When a C atom (in C3H9HfO3; bonded to 3 H and O; one of 3 alike) of the adsorbed product of the step O-H* + Hf(OMe)4 → O-Hf(OMe)3* + MeOH on SiO₂(101) (α-cristobalite, single SiOH: 4.9 nm⁻²) (coverage 0.61 per nm²) is calculated with HSE06 ΔSCF on r2SCAN+rVV10 geometries (remark: its lab check passed, but had no case like this; the product may have lower forms), the core-level C 1s binding energy (from the vacuum level of the adsorbate-free surface, calibrated to one measured line) is 292.04 eV.
When an O atom (bonded to C and Si, and to Si of the surface) of intact adsorbed SiMe3(OMe) on bare CoSi2(111), ending in a Si-Co-Si trilayer (coverage 0.91 per nm²) is calculated with PBEsol ΔSCF on r2SCAN+rVV10 geometries (remark: its lab check passed, but had no case like this), the core-level O 1s binding energy (from the Fermi level, calibrated to one measured line) is 533.18 eV.
When gaseous GeClI3⁺ (doublet, cation of: chlorotriiodogermane) is calculated with ωB97X-D3(BJ), the Hirshfeld charge on the Ge atom is 0.32 e, the Hirshfeld charge on the Cl atom is -0.02 e, the least positive Hirshfeld charge on one I atom is 0.15 e, the most positive Hirshfeld charge on one I atom is 0.27 e, the Hirshfeld spin population on the Ge atom is 0.01 and the Hirshfeld spin population on the Cl atom is 0.00.
When the point defect Oᵢ in hexagonal titanium diboride (TiB₂) in P6/mmm (most stable site, O next to 1 B, O taken from O2 gas) is calculated with PBEsol on rescaled r2SCAN geometries (remark: not checked against measurements), the solution energy (without zero-point energy) is 2.36 eV and the solution energy (with zero-point energy from r2SCAN) is 2.45 eV.
We ran transition-state theory on HSE06-D3(BJ)//r2SCAN+rVV10 on MoO2Cl2 adsorbed on 4H-SiC(0001) surface with each outermost Si atom capped by a single H (0.98 nm² cell, gas at 10 Pa) (remark: not checked against measurements; on the hexagonally stacked one of this polytype's two terraces) and found that its log10 of the equilibrium fractional coverage by the intact molecule, ignoring reactions (250 °C) is -8.3.
We ran r2SCAN+SOC on tetragonal SrSnP in P4/nmm (r2SCAN structure) (remark: without dispersion, so weakly bound layers or chains may lie too far apart) and found that its product ρλ of resistivity and mean free path (constant mean free path, along a) is 20.7 ×10⁻¹⁶ Ω m², its product ρλ of resistivity and mean free path (constant mean free path, along c) is 78.4 ×10⁻¹⁶ Ω m² and its product ρλ of resistivity and mean free path (constant mean free path, from the conductivity's mean over directions) is 27.5 ×10⁻¹⁶ Ω m².
When Si–O bond cleavage in Si(OSiH₃)(OH)₂-OSiH₃ (a cluster model of SiO₂) by HF in aqueous solution (3 further explicit waters, etchant at 1 mol/L, associative path) is calculated with ωB97M-V/SMD//B3LYP-D4 (remark: this method missed its lab check), the Gibbs energy of the reactant complex relative to the separated reactants (25 °C) is 18.9 kJ/mol, the Gibbs energy of the first transition state relative to the separated reactants (Si-F forms and 2 H transfers, 25 °C) is 55.1 kJ/mol, the Gibbs energy of the first intermediate relative to the separated reactants (adduct, 25 °C) is 44.4 kJ/mol, the Gibbs energy of the second intermediate relative to the separated reactants (adduct, 25 °C) is 41.5 kJ/mol, the Gibbs energy of the third transition state relative to the separated reactants (Si-O breaks, 25 °C) is 42.8 kJ/mol and the Gibbs energy of the product complex relative to the separated reactants (25 °C) is 12.3 kJ/mol.
When tetragonal (P42/nmc) ZrO2 with Gd on 6.25% of the cation sites and compensating vacancies on 1.56% of the O sites (clamped to the polar phase's (111) plane at -2% biaxial strain, in its own lowest orientation, one quasi-random Zr30Gd2O63 cell) is calculated with HSE06 on r2SCAN+rVV10 geometries (remark: not checked against measurements; the polar phase is strongly distorted; 4f levels left out), the highest filled level relative to the polar Pca21 film's (aligned at the anions) is -0.16 eV and the lowest empty level relative to the polar Pca21 film's (aligned at the anions) is 0.17 eV.
We ran r2SCAN-D4//ωB97X-D3(BJ) on the ligand redistribution AlH(CH₃)₂(g) + BCl₃(g) → AlH(CH₃)Cl(g) + BCl₂CH₃(g) (remark: not checked against measurements) and found that its activation enthalpy at 298 K (from separated reactants, singlet path) is -3.0 kJ/mol.
We ran HSE06 on r2SCAN+rVV10 geometries on polar orthorhombic (space group No. 29) Hf₀.₅Zr₀.₅O₂ co-substituted with La (3.12% of cation sites) and Y (3.12% of cation sites) plus compensating O-site vacancies (1.56% of O sites) (stress-free, one quasi-random Hf15Zr15LaYO63 cell, lowest unconstrained path found for polarization reversal in 32 formula units) (remark: not checked against measurements) and found that its switching barrier is 35.8 meV per formula unit.
When the etch step (*N)2(*NH)SiCl + HF(g) + HF(g) → (*N)2(*NH)SiF + HCl(g) + HF(g) (HF replacing Cl, with a second HF as the proton's relay) on β-phase Si₃N₄ (0001) surface functionalized with chlorine at 6.0 atoms/nm² and NH at 6.0 groups/nm² (1.50 nm² cell) is calculated with r2SCAN+rVV10 (remark: this method missed its lab check on barriers), the activation barrier (from the adsorbed state) is 1.56 eV, the transition-state energy (relative to the separated reactants) is 0.95 eV and the reverse barrier (from the adsorbed products) is 2.08 eV.
We ran DFT (PBEsol) on a single Co atom adsorbed on the Ru(0001) surface at 1/4 ML C coverage (remark: not checked against measurements; the added element's arrangement is assumed) and found that its hopping diffusion barrier in the easiest direction is 0.822 eV.
When the gas-phase dissociation Ni(acac)2⁺ → Ni(acac)⁺ + acac (acac: acetylacetonato) is calculated with ωB97M-V//ωB97X-D3(BJ) (remark: not checked against measurements; a ground state's spin is unsure; spin-contaminated), the dissociation energy at 0 K is 3.13 eV.
We ran DFT (r2SCAN) on cubic gallium monoarsenide (GaAs) in F-43m (in tension along [210], other stresses relaxed) and found that its strain energy (at 30% tensile strain) is 409.6 meV/atom.
We ran rev-vdW-DF2 on atomic C adsorbed on Ni-terminated δ-Ni2Si(100) (axes b < a < c) and found that its net Bader charge on the adsorbate is -1.01 e, its work function change on adsorption (one adsorbate per 1.05 nm²) is 0.18 eV and its highest harmonic wavenumber of the adsorbate is 713 cm-1.
We ran RPBE//rev-vdW-DF2 on the formation of surface-bound AlCl₂ and acac fragments from Al(acac)Cl₂ adsorbed on the Al/Sc-terminated (111) facet of Al₃Sc (acac: acetylacetonate) and found that its activation barrier from the adsorbed reactant is 0.55 eV and its energy of the transition state relative to the gas-phase reactant is 0.65 eV.